{"compound": "gas-phase reaction Rh(iPr-amd)(chd) → Rh(iPr-amd) + chd", "system": "chd: 1,3-cyclohexadiene, iPr-amd: N,N'-diisopropylacetamidinato", "method": "a collision-limit estimate on PBE0-D3(BJ)", "remark": "not checked against measurements; a ground state's spin is unsure", "log10 of an upper bound on the high-pressure rate constant in s⁻¹ (200 °C)": -14.5, "log10 of an upper bound on the high-pressure rate constant in s⁻¹ (300 °C)": -8.4, "log10 of an upper bound on the high-pressure rate constant in s⁻¹ (400 °C)": -4.2}
{"compound": "otherwise hydrogen-terminated Si(111) surface", "system": "reaction CH3* + H* → CH4(g) (recombinative desorption) at two neighbouring top atoms (Si-CH3 and Ge-H), 1.15 nm² cell", "method": "rev-vdW-DF2//r2SCAN+rVV10", "remark": "r2SCAN+rVV10 missed its lab check on barriers; a state with two lone dangling bonds may have a lower, spin-polarized form", "activation barrier [eV]": 2.59, "reverse barrier (from the adsorbed products) [eV]": 0.89}
{"compound": "alpha-quartz SiO2", "space_group": "P3221", "system": "interstitial F next to interstitial F, charge -1, spin 1/2, about C1 symmetry, nucleus: F with 1 Si at 1.66 Å, part of the defect, 3.49 Å from the atom with the most spin", "method": "r2SCAN on HSE06 geometries", "remark": "this charge is never the stable one; HSE06, which gave the structure, may spread the hole too far; in a test radical the isotropic part was over 25% off the all-electron value", "isotropic ¹⁹F hyperfine coupling a [MHz]": 9.38, "axial ¹⁹F hyperfine coupling b (A∥ = a + 2b) [MHz]": 34.8}
{"compound": "F segregated at the Σ3 (111)[11̄0] symmetric tilt grain boundary in fcc Cu", "system": "one solute atom per 0.66 nm²", "method": "PBEsol", "remark": "only its sign in r2SCAN was checked against measurements", "Rice-Wang change in the work of separation per solute atom (negative if embrittling) (solute at its most stable site on either fracture surface) [eV]": -2.49}